Simulation summary

[PBEsol] Q³ α-cristobalite SiO2(101) surface (4.9 SiOH nm⁻²), band of the scissor of CH2 bonded to C and Zn (one mode per cell) at the reacting site after the step Hf-O-H* + ZnEt2 → Hf-O-ZnEt* + C2H6 (earlier: HfCl4 binds at O-H and loses Cl as HCl, then H2O replaces the grafted group's Cl with OH, releasing HCl (three times)), cell area 1.6 nm² (remark: not checked against measurements; another conformer than in r2SCAN+rVV10; the product may have lower forms): I_IR per cell (E ⊥ surface) = 1.4 km/mol